crystal	symmetry	case	theory	remark	result
cerium-doped HfO<sub>2</sub> in the polar Pca2_1 phase, Ce on 6.25% of cation sites	-	(001) epitaxial film, biaxial strain of 0%, alloy modelled by one Hf<sub>30</sub>Ce<sub>2</sub>O<sub>64</sub> SQS, spatially uniform switching where the spacer layers turn polar and the polar layers turn into spacers	LDA	the same calculation in r2SCAN+rVV10 missed its lab check; real films switch at far lower fields	intrinsic coercive field from the maximum slope of the switching path, forward 15.9 MV/cm; intrinsic coercive field for backward switching, from the steepest slope of the energy path 15.9 MV/cm
4H-silicon carbide	-	rhodium at an interstitial site, total magnetic moment 1 μB for q = 0 and 0 μB for q = -1	HSE06	-	acceptor ionization energy (-1/0) 1.65 eV; acceptor level (-1/0) below E<sub>c</sub> 1.49 eV
zero-bias junction of w-Al<sub>0.75</sub>Y<sub>0.25</sub>N(0001) with Nb-terminated NbN(111) on both sides	-	8 cation planes in the film, cation-ordered with zigzag chains of the minority species, lattice mismatch taken up by straining the rock-salt NbN, sharp-interface monodomain model	r2SCAN+rVV10	the same calculation in HSE06 missed its lab check; the electrode is strained by up to 7.4%; an electrode reconstructed	electron barrier height for polarization directed away from the interface 0.89 eV; φ<sub>Bn</sub> at the interface where P points from the film into the electrode 1.19 eV; Φ<sub>p</sub> (P pointing away from the interface) 2.40 eV; Φ<sub>p</sub> (P pointing toward the interface) 2.10 eV
I loss from cyclic CH(SiI)CHCHCHCH* to cyclic CH(Si)CHCHCHCH* and adsorbed I on Si-terminated TaSi<sub>2</sub>(10-12)	-	-	RPBE//rev-vdW-DF2	not checked against measurements; the surface itself rearranges	reaction energy with each species adsorbed separately -0.54 eV
reaction Ni(iPr-amd)2(g) + 2 SiH3CH3(g) → NiSi2(s) + 2 CH3CH(CH3)NC(CH3)NC(CH3)CH3(g) + 3 H2(g) + 2 CH4(g)	-	iPr-amd: N,N'-diisopropylacetamidinate	ωB97M-V with measured sublimation enthalpies and rev-vdW-DF2's formation energy of the solid	this method missed its lab check	heat of reaction at 298 K (ΔH) -1.12 eV
the gas-phase protolysis CuI + CH3OH → Cu(CH3O) + HI	-	-	ωB97X-D3(BJ)	-	Cu–O internuclear separation for the new bond in the first-listed product 1.79 Å; MBO(Cu–O) for the new bond in the first product 0.86; charge on Cu in the first product from Hirshfeld population analysis 0.42 e; H-I bond length in the second product (bond formed by the reaction) 1.61 Å; H-I Mayer BO (bond formed, product 2) 0.99
2H-tungsten disulphide	P6<sub>3</sub>/mmc, No. 194	cobalt at an interstitial site, at the chemical-potential limit giving the lowest formation energy, Δμ(Co) = 0 eV (elemental reference)	r2SCAN+rVV10 with HSE06 band edges	a lower state may be missing; not checked against measurements	formation energy E<sub>f</sub> of the defect with charge +2 for a Fermi level at the top of the valence band 1.18 eV; formation energy E<sub>f</sub> of the defect with charge +1 for a Fermi level at the top of the valence band 0.94 eV; formation energy E<sub>f</sub> of the defect with charge 0 for a Fermi level at the top of the valence band 1.54 eV; formation energy E<sub>f</sub> of the defect with charge -1 for a Fermi level at the top of the valence band 2.43 eV; defect formation energy at mid-gap 1.54 eV
hydroxylated MgO(111), with 13.1 bridging OH per nm²	-	Cl atom (bonded to Si; accepting 2 H bonds from O; one of 2 alike) of intact adsorbed SiCl4, coverage 1.09 per nm²	r2SCAN on r2SCAN+rVV10 geometries	a bond of the surface opens	Cl Bader charge (ground state) -0.74 e; Cl Bader charge (core-hole state, incl. hole charge) 0.00 e; adsorbate Bader electron gain in the core-hole state (overstates charge transfer) 0.13; initial-state ΔBE(Cl 2p3/2) range across like atoms (max − min) 0.22 eV
clean Mo(110)	-	F atom (in F4Mo; bonded to Mo, and to Mo of the surface; one of 3 alike) of reacted MoF6 (split into F4Mo (on Mo) and 2 × F (on Mo)), adsorbate coverage of 0.89 per nm²	r2SCAN on r2SCAN+rVV10 geometries	other products may be lower	F Bader charge (ground state) -0.70 e; F Bader charge (core-hole state, incl. hole charge) -0.04 e; adsorbate Bader electron gain in the core-hole state (overstates charge transfer) 0.65; initial-state ΔBE(F 1s) range across like atoms (max − min) 0.33 eV
pristine TiN (100) facet	-	C atom (bonded to 3 C) of intact adsorbed Pt(MeCp)Me3, adsorbate coverage of 0.86 per nm²	r2SCAN ΔSCF on r2SCAN+rVV10 geometries	not checked against measurements; partly dissociated, with a bond stretched by over 18%	core-level C 1s binding-energy shift (relative to C bonded to 3 C and Pt in gaseous Pt(MeCp)Me3, after adding the adsorbate-free surface's work function) -3.00 eV; initial-state part of the C 1s shift (relative to C bonded to 3 C and Pt in gaseous Pt(MeCp)Me3, after adding the adsorbate-free surface's work function) -1.17 eV; final-state (screening) part of the C 1s shift (relative to C bonded to 3 C and Pt in gaseous Pt(MeCp)Me3, after adding the adsorbate-free surface's work function) -1.83 eV
Gd-substituted GaN in the layered hexagonal phase, kept flat, with Gd at 8.33% cation-site occupancy	-	Ga<sub>44</sub>Gd<sub>4</sub>N<sub>48</sub> SQS supercell, one configuration, coherent with wurtzite (0001) at +3% biaxial strain	r2SCAN+rVV10	not checked against measurements	ΔE relative to the wurtzite film 380.5 meV per formula unit
a-In–Ga–Zn–O with cation ratio In:Ga:Zn = 4:2:3	-	O atom (bonded to 2 In and 2 Zn; 3.78 Å from the defect) at interstitial H (charge -1; as a hydroxyl; nearest metals Zn at 2.3 Å, Ga at 2.3 Å, Zn at 2.6 Å, Zn at 2.7 Å and In at 2.7 Å)	r2SCAN	not checked against measurements; a learned potential made the glass; metals trap two of the electrons, and in HSE06 such forms are almost never as stable as charge +1; without the cell's charged background, about 0.2 eV higher per unit of positive charge; with the core hole its sign may differ	initial-state O 1s binding energy relative to the average for oxygen in the defect-free film -0.08 eV; O 1s BE shift (initial state only, same atom, defective minus pristine) -0.23 eV
amorphous InGaZnO<sub>4</sub>	-	O atom (bonded to 1 In, 1 Ga and 1 Zn; 2.95 Å from the defect) at an O vacancy (charge +2; the missing O was bonded to 3 In and 1 Zn; nearest metals In at 2.1 Å, Zn at 2.2 Å, In at 2.4 Å, In at 2.9 Å and Ga at 3.0 Å)	HSE06 on r2SCAN geometries	such values missed their lab check; a learned potential made the glass	¹⁷O quadrupole coupling C_Q (eQV_zz/h) 4.87 MHz
dinickel silicide (Ni<sub>2</sub>Si)	Pnma, No. 62	stoichiometric compound	PBEsol + transition-state theory with r2SCAN vibrations	the same calculation in r2SCAN missed its lab check on diffusion in compounds; a lower path may exist	diffusion activation energy Q in the b direction at 300 °C for net transport of entire formula units (not tracer diffusion) 3.06 eV; log10 D<sub>b</sub> of whole formula units (D<sub>b</sub> in cm²/s, net transport along b, not tracer) at 100 °C -42.7; log10 D<sub>b</sub> of whole formula units (D<sub>b</sub> in cm²/s, net transport along b, not tracer) at 300 °C -28.4; log10 D<sub>b</sub> of whole formula units (D<sub>b</sub> in cm²/s, net transport along b, not tracer) at 400 °C -24.3
NH<sub>2</sub>/NH-terminated β-Si<sub>3</sub>N<sub>4</sub>(0001) (6.0 NH<sub>2</sub>/nm², 6.0 NH/nm²)	-	etch step (*N)2GeF2 + H2O(g) → (*N)GeF2(OH) + *NH (H2O breaking the Ge-N back bond; once the site has reacted with 1 HF; Ge in place of the reacting Si atom; the site also has a dative bond to *NH2), in-plane cell area of 1.50 nm²	r2SCAN+rVV10	-	Ge-O distance at the transition state (a bond that the reaction forms) 1.94 Å; N-H distance at the transition state (a bond that the reaction forms) 1.38 Å; scissile O–H bond length in the transition structure 1.19 Å; scissile Ge–N bond length in the transition structure 2.32 Å; transition-state imaginary frequency ν‡ (lower limit) 1097 cm⁻¹
clean Ru(0001)	-	reaction Mo(C6H6)2 → C12H11Mo* + H* (by C-H scission), supercell area of 1.01 nm²	optB88-vdW//r2SCAN+rVV10	not checked against measurements; a structure isn't fully relaxed	reaction energy to the adsorbed products relative to the separated reactants (annealed surface) -3.29 eV
Ti-doped tetragonal ZrO<sub>2</sub> (P42/nmc) with 6.25% of the cation sites substituted	-	epitaxial constraint: polar phase (001), biaxial strain -1%, orientation of lowest energy for this phase, 1 SQS, Zr<sub>30</sub>Ti<sub>2</sub>O<sub>64</sub>	r2SCAN+rVV10	-	theoretical density 6.041 g cm⁻³; effective IR-active phonon frequency 218 cm⁻¹
single Sn atom on freestanding pristine monolayer 1T-HfS<sub>2</sub>	-	adatom at its adsorption site, supercell with 48 sheet atoms	HSE06+rVV10 on r2SCAN+rVV10 geometries	the spin state depends on the k-mesh	E<sub>HOMO</sub> vs. vacuum level on the side with the atom -4.65 eV; lowest unoccupied level relative to vacuum on the atom side -4.39 eV
TiRe	Pm-3m, No. 221	-	RPBE	not checked against measurements	S<sub>F</sub>, summed over both spins 47.7 Å⁻²; average Fermi velocity 7.31 ×10⁵ m/s; density of states at the Fermi level 0.764 states/(eV atom)
the aqueous equilibrium [CoF4(H2O)2]⁻ ⇌ [CoF4(OH)(H2O)]²⁻ + H⁺	-	-	ωB97M-V/SMD//B3LYP-D4 with no outer waters and a literature proton hydration energy	this method missed its lab check; the method's mean absolute error on like measurements is 4.1 log units	pKa value at 25 °C 10.3; Δ<sub>r</sub>G° at 25 °C 59.0 kJ mol⁻¹
monoclinic HfO2	P21/c	Sn on Hf's site next to a vacancy of O, on the O site with 3 Hf neighbours at a mean 2.08 Å, net spin 0 μB at charge +2 and 1 μB at charge +1, in a metastable form at charge +2	HISS	one charge is never the lowest (negative U); this method missed its lab check	double donor level (+1/+2) above E<sub>v</sub> 3.86 eV; double donor level (+1/+2) below E<sub>c</sub> 2.72 eV
association complex formed by MoOF<sub>4</sub> and Al(CH<sub>3</sub>)<sub>3</sub> in the gas phase before they exchange ligands to yield MoO(CH<sub>3</sub>)F<sub>3</sub> and Al(CH<sub>3</sub>)<sub>2</sub>F	-	spin multiplicity 1	r2SCAN-D4//ωB97X-D3(BJ)	not checked against measurements	enthalpy relative to the separated reactants at 298 K -26.2 kJ mol⁻¹
dissociation step *IrCl(CO) → *IrCl + *CO on the (111) facet of Ir	-	-	rev-vdW-DF2	-	Ir-C bond length in the transition state (breaking bond) 2.63 Å; imaginary frequency of the transition state (magnitude, rigid slab) 83 cm⁻¹; net Bader charge of the adsorbate at the transition state -0.23 e; change in forward activation energy on including zero-point energy -0.01 eV
OH-covered Cu<sub>2</sub>O(100) (5.6 bridging OH per nm²), a model for native Cu oxide	-	reaction C6H6N* + H2O → aniline + OH* at a full inhibitor layer of aniline (bound by aniline + OH* → C6H6N* + H2O; 4.2 per nm²), supercell area of 1.43 nm²	r2SCAN+rVV10	this method missed its lab check on layers' densities and losses; the gaseous product is hardly bound there	energy of the adsorbed products relative to the separated reactants 0.80 eV